Simulation summary

BePbF4 in Pnma, pressure: 2 GPa | r²SCAN | theoretical band gap 5.73 eV
SnWO5 in I4mm, pressure: 6 GPa | PBEsol | theoretical band gap 2.08 eV
zirconium oxide (ZrO2) in P42/nmc, uniaxial strain ∥ [110]: -1% | GLLB-SC | theoretical band gap 7.24 eV; vs observed: unstrained ZrO2 (tetragonal, P42/nmc): band gap = 5.8 eV
A15 V3As in Pm-3n, +1.5% biaxial strain in the (110) plane, other dimensions held | r²SCAN | theoretical band gap 0.00 eV; vs observed: unstrained V3As (A15, Pm-3n): band gap = 0 eV (a metal, no gap)